[DFT (r2SCAN)] Ag₃PdHf₂ [P4mm, #99]: cell volume per atom = 17.9 Å³/atom